According to r2SCAN+rVV10, ThTl2Te3 [P63/mcm] has a formation energy of -0.92 eV/atom.
According to r²SCAN, Ba8Ta16PoO24(PO3)(PO4)15 [R3] has a formation energy of -2.92 eV/atom.
At the r2SCAN+rVV10 level, AlBeZnAgTe4 [P222] shows a formation energy of -0.41 eV/atom.
At the r2SCAN+rVV10 level, HgNa8Te4 [P4/mmm] shows a formation energy of -1.00 eV/atom.
According to r2SCAN+rVV10, Zr4Tl2Te5 [R3m] (no spin) has a formation energy of -0.85 eV/atom.
At the r2SCAN+U level, Na2CrO4 [R-3] shows a formation energy of -1.97 eV/atom. As measured, Na2CrO4 (Cmcm) has a formation enthalpy of -1342.2 kJ/mol (298 K).
According to r2SCAN+rVV10, Nb6HgS14 [P1] has a formation energy of -1.00 eV/atom.
According to r²SCAN, GaCo2Y [Fm-3m] has a formation energy of -0.13 eV/atom.